Task: estimate the r²SCAN result for the (110) surface of Mn2WSi (Fm-3m) (no spin).
Answer: vacuum work function 4.77 eV

Q: What does r2SCAN+rVV10 give for a monoclinic barium indium nitride Ba4InN2(111) slab (C2/m)?
A: The vacuum work function is 2.13 eV.

Q: What does r²SCAN give for a tetragonal barium platinum silicide BaPtSi3(110) slab (I4mm)?
A: The vacuum work function is 3.43 eV.

Q: What does r²SCAN give for a rhombohedral Ti-Mo-Co-Al compound Ti2Mo4CoAl(10-10) slab (R-3m)?
A: The vacuum work function is 3.92 eV.

Task: estimate the r²SCAN result for a L21 TiMnCo2(210) slab.
Answer: vacuum work function 4.03 eV

Q: What does r²SCAN give for the (121) surface of Nb3Rh2B4 (Immm)?
A: The vacuum work function is 4.58 eV.

Task: estimate the r²SCAN result for a tetragonal rhodium iridium phosphide RhIrP(113) slab (P42/mmc).
Answer: vacuum work function 5.02 eV

Q: What does r²SCAN give for a tetragonal titanium silicide Ti5Si4(110) slab (P41212)?
A: The vacuum work function is 4.59 eV.